Simulation summary

Q: What does r²SCAN+rVV10 give for the etch step (*O)3SiCl + HF(g) → (*O)2SiClF + *OH (HF breaking the Si-O back bond) on Cl-terminated α-cristobalite SiO2(101) (4.9 Cl nm⁻²) (1.63 nm² cell)?
A: The highest occupied level of the slab (before the step, relative to vacuum) is -8.57 eV, the lowest unoccupied level of the slab (before the step, relative to vacuum) is -1.77 eV and the change in the cell's outward dipole (at the transition state, from the surface before the step) is -0.09 e Å.

Q: What does r²SCAN+rVV10 give for the etch step (*NH)2(*O)Si(OH) + HCl(g) → (*NH)2SiCl(OH) + *OH (HCl breaking the Si-O back bond) on amorphous Si2N2O surface with 1.7 NH2/nm², 3.4 OH/nm² and 3.4 NH/nm² (at the Si that starts bonded to O at 1.62, O at 1.66, N at 1.70 and N at 1.73 Å, whose 1.66 Å bond breaks, 1.18 nm² cell) (remark: one patch of a glass that a learned potential made; one site of one small amorphous model; the surface is metastable, as it has a lower form)?
A: The highest occupied level of the slab (before the step, relative to vacuum) is -5.58 eV and the lowest unoccupied level of the slab (before the step, relative to vacuum) is -1.15 eV.

Task: estimate the r²SCAN+rVV10 result for the etch step NF3(g) → 3 F (each on 1 Si) + N (on 1 N), with the surface's Si-N parted, and Si-N and Si-N formed (NF3 breaking its N-F bond) on bare β-Si3N4(0001) (1.50 nm² cell) (remark: the surface is metastable, as it has a lower form).
Answer: highest occupied level of the slab (before the step, relative to vacuum) -6.21 eV, lowest unoccupied level of the slab (before the step, relative to vacuum) -3.34 eV and change in the cell's outward dipole (with the products adsorbed, from the surface before the step) -0.25 e Å

Task: estimate the r²SCAN+rVV10 result for the etch step Cl2(g) → Cl (on a further Si) + Cl (on the site's own Si and its neighbour Si), with the surface's Si-Si and Si-Si parted (the first reaction of Cl2 near the Si-Si back bond of (*Si)(*SiH)2SiCl) on Si(110), with one H on each top Si atom (1.25 nm² cell) (remark: its k-points omit Γ, so the gap may be too wide).
Answer: highest occupied level of the slab (before the step, relative to vacuum) -5.47 eV and lowest unoccupied level of the slab (before the step, relative to vacuum) -3.39 eV

Task: estimate the r²SCAN+rVV10 result for the etch step *Cu + *OH + HCl(g) → *Cu-Cl + H2O(g) (HCl turning OH into H2O; once the site has reacted with 1 HCl) on clean (111) facet of Cu2O (1.24 nm² cell) (remark: other bonds change too; the surface is metastable, as it has a lower form).
Answer: highest occupied level of the slab (after the step, with any gaseous product gone, relative to vacuum) -5.40 eV, lowest unoccupied level of the slab (after the step, with any gaseous product gone, relative to vacuum) -5.09 eV and change in the cell's outward dipole (after the step, with any gaseous product gone, from the surface before the step) -0.14 e Å

Task: estimate the r²SCAN+rVV10 result for the reaction AlCl3(g) + H* → AlCl2* + HCl(g) (exchange with a surface group; the molecule's Cl atom bonds to the surface group's H atom, and the rest of the molecule stays on the surface) at a surface N atom on H-covered AlN(000-1) (H on three top atoms in four, 1.00 nm² cell) (remark: its k-points omit Γ, so the gap may be too wide).
Answer: highest occupied level of the slab (before the step, relative to vacuum) -4.28 eV, lowest unoccupied level of the slab (before the step, relative to vacuum) -0.70 eV, highest occupied level of the slab (after the step, with any gaseous product gone, relative to vacuum) -5.76 eV and lowest unoccupied level of the slab (after the step, with any gaseous product gone, relative to vacuum) -1.61 eV

Q: What does r²SCAN+rVV10 give for the reaction Zn (adatom) + Ga (top layer) → Zn (top layer) + Ga (adatom) (incorporation of an adatom) on bare (110) face of GaP (1.25 nm² cell) (remark: its k-points omit Γ, so the gap may be too wide)?
A: The highest occupied level of the slab (with Zn as an adatom, relative to vacuum) is -5.40 eV, the lowest unoccupied level of the slab (with Zn as an adatom, relative to vacuum) is -3.72 eV, the highest occupied level of the slab (with Zn in the top layer, and the Ga atom that it displaced as an adatom nearby, relative to vacuum) is -5.49 eV and the lowest unoccupied level of the slab (with Zn in the top layer, and the Ga atom that it displaced as an adatom nearby, relative to vacuum) is -3.69 eV.